First-principles data

Within binary-encounter-Bethe (BEB) theory on Hartree-Fock orbitals with an ωB97M-V threshold, gaseous ReO3(OMe) (name: methoxotrioxorhenium) (remark: not checked against measurements; Hartree-Fock's electronic state may differ from DFT's) is found to have a total electron-impact ionization cross section at 100 eV of 11.0 Å², a total electron-impact ionization cross section at 200 eV of 9.60 Å², a total electron-impact ionization cross section at 500 eV of 6.08 Å² and a total electron-impact ionization cross section at 1000 eV of 3.80 Å². Within binary-encounter-Bethe (BEB) theory on Hartree-Fock orbitals with an ωB97M-V threshold, gaseous BH2(iPr) (name: isopropylborane) (remark: not checked against measurements) is found to have a total electron-impact ionization cross section at 100 eV of 10.5 Å², a total electron-impact ionization cross section at 200 eV of 8.20 Å², a total electron-impact ionization cross section at 500 eV of 4.75 Å² and a total electron-impact ionization cross section at 1000 eV of 2.87 Å². gaseous RhF2 (name: rhodium difluoride) was studied in binary-encounter-Bethe (BEB) theory on Hartree-Fock orbitals with an ωB97M-V threshold (remark: not checked against measurements; Hartree-Fock's electronic state may differ from DFT's), where its total electron-impact ionization cross section at 100 eV equals 6.22 Å², its total electron-impact ionization cross section at 200 eV equals 5.69 Å², its total electron-impact ionization cross section at 500 eV equals 3.77 Å² and its total electron-impact ionization cross section at 1000 eV equals 2.40 Å². Within binary-encounter-Bethe (BEB) theory on Hartree-Fock orbitals with an ωB97M-V threshold, gaseous AlH2(NH2) (name: amidodihydridoaluminium) (remark: not checked against measurements) is found to have a total electron-impact ionization cross section at 100 eV of 6.11 Å², a total electron-impact ionization cross section at 200 eV of 4.66 Å², a total electron-impact ionization cross section at 500 eV of 2.65 Å² and a total electron-impact ionization cross section at 1000 eV of 1.59 Å². Within binary-encounter-Bethe (BEB) theory on Hartree-Fock orbitals with an ωB97M-V threshold, gaseous InMeBr2 (name: dibromo(methyl)indium) (remark: not checked against measurements) is found to have a total electron-impact ionization cross section at 100 eV of 13.7 Å², a total electron-impact ionization cross section at 200 eV of 10.7 Å², a total electron-impact ionization cross section at 500 eV of 6.27 Å² and a total electron-impact ionization cross section at 1000 eV of 3.81 Å². gaseous SiH2(OEt)2 (name: diethoxysilane) was studied in binary-encounter-Bethe (BEB) theory on Hartree-Fock orbitals with an ωB97M-V threshold (remark: not checked against measurements), where its total electron-impact ionization cross section at 100 eV equals 16.3 Å², its total electron-impact ionization cross section at 200 eV equals 13.3 Å², its total electron-impact ionization cross section at 500 eV equals 7.92 Å² and its total electron-impact ionization cross section at 1000 eV equals 4.83 Å². Within binary-encounter-Bethe (BEB) theory on Hartree-Fock orbitals with an ωB97M-V threshold, gaseous SnCl3(OiPr) (name: trichloro(isopropoxo)tin) (remark: not checked against measurements) is found to have a total electron-impact ionization cross section at 100 eV of 20.1 Å², a total electron-impact ionization cross section at 200 eV of 16.0 Å², a total electron-impact ionization cross section at 500 eV of 9.33 Å² and a total electron-impact ionization cross section at 1000 eV of 5.64 Å². gaseous CoO2 (name: cobalt dioxide) was studied in binary-encounter-Bethe (BEB) theory on Hartree-Fock orbitals with an ωB97M-V threshold (remark: not checked against measurements; its ionization threshold is unsure; Hartree-Fock's electronic state may differ from DFT's; a ground state's spin is unsure; spin-contaminated), where its total electron-impact ionization cross section at 100 eV equals 5.34 Å², its total electron-impact ionization cross section at 200 eV equals 4.94 Å², its total electron-impact ionization cross section at 500 eV equals 3.35 Å² and its total electron-impact ionization cross section at 1000 eV equals 2.17 Å². gaseous AlMeF2 (name: difluoro(methyl)aluminium) was studied in binary-encounter-Bethe (BEB) theory on Hartree-Fock orbitals with an ωB97M-V threshold (remark: not checked against measurements), where its total electron-impact ionization cross section at 100 eV equals 6.85 Å², its total electron-impact ionization cross section at 200 eV equals 5.85 Å², its total electron-impact ionization cross section at 500 eV equals 3.66 Å² and its total electron-impact ionization cross section at 1000 eV equals 2.28 Å². gaseous SnCl3I (name: trichloroiodotin) was studied in binary-encounter-Bethe (BEB) theory on Hartree-Fock orbitals with an ωB97M-V threshold (remark: not checked against measurements), where its total electron-impact ionization cross section at 100 eV equals 15.9 Å², its total electron-impact ionization cross section at 200 eV equals 12.0 Å², its total electron-impact ionization cross section at 500 eV equals 6.76 Å² and its total electron-impact ionization cross section at 1000 eV equals 4.02 Å². Within binary-encounter-Bethe (BEB) theory on Hartree-Fock orbitals with an ωB97M-V threshold, gaseous Hf(OH)4 (name: tetrahydroxohafnium) (remark: not checked against measurements; Hartree-Fock's electronic state may differ from DFT's) is found to have a total electron-impact ionization cross section at 100 eV of 11.1 Å², a total electron-impact ionization cross section at 200 eV of 9.50 Å², a total electron-impact ionization cross section at 500 eV of 5.94 Å² and a total electron-impact ionization cross section at 1000 eV of 3.69 Å². gaseous TeO(OH)2 (name: dihydroxooxotellurium) was studied in binary-encounter-Bethe (BEB) theory on Hartree-Fock orbitals with an ωB97M-V threshold (remark: not checked against measurements), where its total electron-impact ionization cross section at 100 eV equals 8.49 Å², its total electron-impact ionization cross section at 200 eV equals 7.15 Å², its total electron-impact ionization cross section at 500 eV equals 4.40 Å² and its total electron-impact ionization cross section at 1000 eV equals 2.72 Å². gaseous PtOF2 (name: difluorooxoplatinum) was studied in binary-encounter-Bethe (BEB) theory on Hartree-Fock orbitals with an ωB97M-V threshold (remark: not checked against measurements; Hartree-Fock's electronic state may differ from DFT's), where its total electron-impact ionization cross section at 100 eV equals 7.53 Å², its total electron-impact ionization cross section at 200 eV equals 6.86 Å², its total electron-impact ionization cross section at 500 eV equals 4.51 Å² and its total electron-impact ionization cross section at 1000 eV equals 2.87 Å². Within binary-encounter-Bethe (BEB) theory on Hartree-Fock orbitals with an ωB97M-V threshold, gaseous NFCl (name: chlorofluoronitrogen) (remark: not checked against measurements) is found to have a total electron-impact ionization cross section at 100 eV of 5.28 Å², a total electron-impact ionization cross section at 200 eV of 4.51 Å², a total electron-impact ionization cross section at 500 eV of 2.80 Å² and a total electron-impact ionization cross section at 1000 eV of 1.74 Å². gaseous NbCl5 (name: niobium pentachloride) was studied in binary-encounter-Bethe (BEB) theory on Hartree-Fock orbitals with an ωB97M-V threshold (remark: not checked against measurements; Hartree-Fock's electronic state may differ from DFT's), where its total electron-impact ionization cross section at 100 eV equals 17.7 Å², its total electron-impact ionization cross section at 200 eV equals 13.9 Å², its total electron-impact ionization cross section at 500 eV equals 8.07 Å² and its total electron-impact ionization cross section at 1000 eV equals 4.86 Å². gaseous InF3(SMe2) (name: (dimethyl sulfide)trifluoroindium) was studied in binary-encounter-Bethe (BEB) theory on Hartree-Fock orbitals with an ωB97M-V threshold (remark: not checked against measurements), where its total electron-impact ionization cross section at 100 eV equals 14.1 Å², its total electron-impact ionization cross section at 200 eV equals 12.3 Å², its total electron-impact ionization cross section at 500 eV equals 7.84 Å² and its total electron-impact ionization cross section at 1000 eV equals 4.93 Å². Within binary-encounter-Bethe (BEB) theory on Hartree-Fock orbitals with an ωB97M-V threshold, gaseous BH2(OiPr) (name: isopropoxyborane) (remark: not checked against measurements) is found to have a total electron-impact ionization cross section at 100 eV of 11.3 Å², a total electron-impact ionization cross section at 200 eV of 9.14 Å², a total electron-impact ionization cross section at 500 eV of 5.43 Å² and a total electron-impact ionization cross section at 1000 eV of 3.31 Å². gaseous AlCl2(NCO) (name: dichloro(isocyanato)aluminium) was studied in binary-encounter-Bethe (BEB) theory on Hartree-Fock orbitals with an ωB97M-V threshold (remark: not checked against measurements), where its total electron-impact ionization cross section at 100 eV equals 11.8 Å², its total electron-impact ionization cross section at 200 eV equals 9.46 Å², its total electron-impact ionization cross section at 500 eV equals 5.60 Å² and its total electron-impact ionization cross section at 1000 eV equals 3.41 Å². Within binary-encounter-Bethe (BEB) theory on Hartree-Fock orbitals with an ωB97M-V threshold, gaseous AsHCl2 (name: dichloroarsine) (remark: not checked against measurements) is found to have a total electron-impact ionization cross section at 100 eV of 9.61 Å², a total electron-impact ionization cross section at 200 eV of 7.31 Å², a total electron-impact ionization cross section at 500 eV of 4.14 Å² and a total electron-impact ionization cross section at 1000 eV of 2.47 Å². Within binary-encounter-Bethe (BEB) theory on Hartree-Fock orbitals with an ωB97M-V threshold, gaseous SnCl(OH)3 (name: chlorotrihydroxotin) (remark: not checked against measurements) is found to have a total electron-impact ionization cross section at 100 eV of 10.9 Å², a total electron-impact ionization cross section at 200 eV of 9.05 Å², a total electron-impact ionization cross section at 500 eV of 5.48 Å² and a total electron-impact ionization cross section at 1000 eV of 3.37 Å². Within binary-encounter-Bethe (BEB) theory on Hartree-Fock orbitals with an ωB97M-V threshold, gaseous AsOF (name: fluorooxoarsenic) (remark: not checked against measurements) is found to have a total electron-impact ionization cross section at 100 eV of 5.27 Å², a total electron-impact ionization cross section at 200 eV of 4.53 Å², a total electron-impact ionization cross section at 500 eV of 2.84 Å² and a total electron-impact ionization cross section at 1000 eV of 1.76 Å². gaseous SnFBr3 (name: tribromofluorotin) was studied in binary-encounter-Bethe (BEB) theory on Hartree-Fock orbitals with an ωB97M-V threshold (remark: not checked against measurements), where its total electron-impact ionization cross section at 100 eV equals 13.9 Å², its total electron-impact ionization cross section at 200 eV equals 10.8 Å², its total electron-impact ionization cross section at 500 eV equals 6.20 Å² and its total electron-impact ionization cross section at 1000 eV equals 3.73 Å². Within binary-encounter-Bethe (BEB) theory on Hartree-Fock orbitals with an ωB97M-V threshold, gaseous RuO3F (name: fluorotrioxoruthenium) (remark: not checked against measurements; its ionization threshold is unsure; Hartree-Fock's electronic state may differ from DFT's) is found to have a total electron-impact ionization cross section at 100 eV of 7.92 Å², a total electron-impact ionization cross section at 200 eV of 7.27 Å², a total electron-impact ionization cross section at 500 eV of 4.79 Å² and a total electron-impact ionization cross section at 1000 eV of 3.05 Å². Within binary-encounter-Bethe (BEB) theory on Hartree-Fock orbitals with an ωB97M-V threshold, gaseous InCl3 (name: indium trichloride) (remark: not checked against measurements) is found to have a total electron-impact ionization cross section at 100 eV of 12.2 Å², a total electron-impact ionization cross section at 200 eV of 9.76 Å², a total electron-impact ionization cross section at 500 eV of 5.81 Å² and a total electron-impact ionization cross section at 1000 eV of 3.55 Å². Within binary-encounter-Bethe (BEB) theory on Hartree-Fock orbitals with an ωB97M-V threshold, gaseous ICl2 (name: iodine dichloride) (remark: not checked against measurements; its ionization threshold is unsure) is found to have a total electron-impact ionization cross section at 100 eV of 10.3 Å², a total electron-impact ionization cross section at 200 eV of 7.79 Å², a total electron-impact ionization cross section at 500 eV of 4.40 Å² and a total electron-impact ionization cross section at 1000 eV of 2.62 Å². gaseous BH3(OH2) (name: aquatrihydridoboron) was studied in binary-encounter-Bethe (BEB) theory on Hartree-Fock orbitals with an ωB97M-V threshold (remark: not checked against measurements), where its total electron-impact ionization cross section at 100 eV equals 5.40 Å², its total electron-impact ionization cross section at 200 eV equals 4.29 Å², its total electron-impact ionization cross section at 500 eV equals 2.53 Å² and its total electron-impact ionization cross section at 1000 eV equals 1.54 Å². Within binary-encounter-Bethe (BEB) theory on Hartree-Fock orbitals with an ωB97M-V threshold, gaseous BeBr2 (name: beryllium dibromide) (remark: not checked against measurements) is found to have a total electron-impact ionization cross section at 100 eV of 8.84 Å², a total electron-impact ionization cross section at 200 eV of 6.57 Å², a total electron-impact ionization cross section at 500 eV of 3.66 Å² and a total electron-impact ionization cross section at 1000 eV of 2.17 Å². Within binary-encounter-Bethe (BEB) theory on Hartree-Fock orbitals with an ωB97M-V threshold, gaseous WF5(OtBu) (name: (tert-butoxo)pentafluorotungsten) (remark: not checked against measurements; Hartree-Fock's electronic state may differ from DFT's) is found to have a total electron-impact ionization cross section at 100 eV of 18.2 Å², a total electron-impact ionization cross section at 200 eV of 16.1 Å², a total electron-impact ionization cross section at 500 eV of 10.3 Å² and a total electron-impact ionization cross section at 1000 eV of 6.48 Å². Within binary-encounter-Bethe (BEB) theory on Hartree-Fock orbitals with an ωB97M-V threshold, gaseous MoO2ClBr (name: bromochlorodioxomolybdenum) (remark: not checked against measurements; Hartree-Fock's electronic state may differ from DFT's) is found to have a total electron-impact ionization cross section at 100 eV of 12.1 Å², a total electron-impact ionization cross section at 200 eV of 9.88 Å², a total electron-impact ionization cross section at 500 eV of 5.95 Å² and a total electron-impact ionization cross section at 1000 eV of 3.65 Å². gaseous HfF4(NMe3) (name: tetrafluoro(trimethylamine)hafnium) was studied in binary-encounter-Bethe (BEB) theory on Hartree-Fock orbitals with an ωB97M-V threshold (remark: not checked against measurements; Hartree-Fock's electronic state may differ from DFT's), where its total electron-impact ionization cross section at 100 eV equals 16.1 Å², its total electron-impact ionization cross section at 200 eV equals 14.1 Å², its total electron-impact ionization cross section at 500 eV equals 8.92 Å² and its total electron-impact ionization cross section at 1000 eV equals 5.59 Å². Within binary-encounter-Bethe (BEB) theory on Hartree-Fock orbitals with an ωB97M-V threshold, gaseous SH (name: sulfanyl radical) (remark: not checked against measurements) is found to have a total electron-impact ionization cross section at 100 eV of 3.77 Å², a total electron-impact ionization cross section at 200 eV of 2.81 Å², a total electron-impact ionization cross section at 500 eV of 1.57 Å² and a total electron-impact ionization cross section at 1000 eV of 0.929 Å². gaseous ZnCl2 (name: zinc dichloride) was studied in binary-encounter-Bethe (BEB) theory on Hartree-Fock orbitals with an ωB97M-V threshold (remark: not checked against measurements), where its total electron-impact ionization cross section at 100 eV equals 8.58 Å², its total electron-impact ionization cross section at 200 eV equals 6.95 Å², its total electron-impact ionization cross section at 500 eV equals 4.28 Å² and its total electron-impact ionization cross section at 1000 eV equals 2.69 Å².